| Formula | Symmetry | System | Functional | Remark | Result |
|---|---|---|---|---|---|
| Ir8Nb | I4/mmm, tetragonal | (110) surface plane, thickness t = 17.4 Å | DFT-r2SCAN | - | work function 5.24 eV |
| TiPdGe | P-62m | - | mBEEF | - | energy of formation -0.81 eV/atom |
| Fe2Co4SiGe3 | Pmm2 | - | PBEsol+DMFT | - | largest lasting moment of a d shell in the paramagnet 1.905 μB; largest instantaneous moment of a d shell 2.345 μB |
| AgBSe2 | I-42d, tetragonal | (110) surface plane, thickness t = 8.0 Å | r2SCAN+D3(BJ)-ATM | - | electron affinity 3.64 eV |
| Ga2InSe2Te | P3m1, trigonal | S_Te defect (site 2 of 2), 1/8 substitution | DFT (LDA) | doubtful: it includes the strain energy of another functional's geometry | substitution energy -0.79 eV |
| Cr2Ru | Fd-3m, cubic | V_Ru⁰ defect, Cr-rich case, periodic cell with 24 atoms | DFT-PBEsol | - | defect formation energy 4.14 eV |
| SrCa2Au3 | P4/mmm | (101) surface, 6.9 Å film | DFT-r2SCAN | - | theoretical band gap 0.00 eV |
| GeHfNi | Pnma, orthorhombic | - | r2SCAN+rVV10 | - | density of states within about 0.4 eV of the Fermi level 0.350 states/eV per atom |